DFT results

Formula  Symmetry  Functional  Density [g/cm³]  Energy above competing phases [meV/atom]  Cohesive energy [eV/atom]
MgZn2S3  Cmc21  r²SCAN+rVV10  3.41  28  3.59